First-principles data

r2SCAN predicts that Mn$_{3}$Mo$_{2}$Ge$_{3}$ in P6$_{3}$/mcm, hexagonal has a site magnetic moment (max.) of 3.65 μB, a μ$_{0M}$ of 1.03 T, an absolute spin polarisation at the Fermi level of 14 % and an energy of the lowest non-ferromagnetic order relative to the ferromagnetic state of 21.2 meV per magnetic atom.